Simulation summary

## clean Al(111), surface Al atom (bonded to 9 Al, and to W of the adsorbate; 0.2 Å above the adsorbate-free surface's top heavy atom) beside the adsorbed product of the step W(CO)5* → W(CO)4* + CO* (earlier: W(CO)6 dissociates at its bond to CO), coverage 0.91 per nm²
r2SCAN+rVV10 results
remark: the product may have lower forms
d$_{min}$(Al–Al): 2.81 Å
maximum Al–Al bond length: 2.99 Å
Al–W bond length to the adsorbate: 3.13 Å